[PBEsol] Ni2MnGa (space group #139): volume per atom = 11.6 Å3/atom
[PBEsol] LiHS (space group #26), neutral S monovacancy (site 2 of 2), 24-atom cell, from the pure elements: formation energy E_f = 2.23 eV